DFT results

RuLiF6 (P312, No. 149) / r2SCAN+SOC / maximum spin magnetic moment on a single atom: 2.166 μB / magnitude of the largest atomic orbital magnetic moment: 0.031 μB
PdCo2Mn (P4mm, No. 99) / r2SCAN+rVV10 / mean density of states in a window of roughly ±0.2 eV centred on EF: 0.661 states/eV per atom / mean Fermi velocity ⟨vF⟩: 3.233 10⁵ m/s / spin polarisation in the vicinity of the Fermi level: -59.57 % / maximum spin magnetic moment on a single atom: 3.820 μB
Cu2CdSnSeTe3 (Cm), +3% uniaxial strain along [010], other dimensions held / HISS / calculated minimum direct energy gap: 0.969 eV / energy difference ΔE with respect to the unstrained lattice: 6.746 meV atom⁻¹ / uniaxial stress σ (positive in tension): 2.453 GPa
In2AuAsTe2 (I-4m2, No. 119) / BEEF-vdW / minimum optical phonon frequency ω_min at the Γ point (imaginary modes negative): 11.04 cm^-1